amorphous SiO2 with 4.1 OH per nm², band of the N-C stretch of CH2 bonded to C and N (mixed with the rock of CH3 bonded to C; C-C stretch of CH3 bonded to C; one mode per cell) at the reacting site after the step O-H* + Hf(NEtMe)4 → O-Hf(NEtMe)3* + HNEtMe, 1.5 nm² cell by r²SCAN+rVV10 (remark: such values missed their lab check in r2SCAN+rVV10; one small patch, and a learned potential made the glass; the product may have lower forms) → harmonic frequency 885 cm-1, ν̃_harm with H replaced by ²H 740 cm-1
fully strained Si0.75Ge0.25(001)-(2×1) on the Si lattice, H-covered, in-plane strain −1.0%, reaction Ge2H6(g) + H* → GeH3* + GeH4(g) (exchange with a surface group; the molecule's Ge atom gives one of its own H atoms to the leaving group, and takes the surface's) at a surface Si atom, surface supercell of 2.36 nm² by r²SCAN+rVV10 (remark: not checked against measurements; one random arrangement of the alloy; the saddle covers only part of the step) → Ea from the adsorbed state 1.63 eV, ΔE‡ measured from the infinitely separated reactants 1.27 eV, backward barrier from the adsorbed products 1.58 eV, Ea,overall incl. desorption (largest energy increase from any state to a later one) 1.63 eV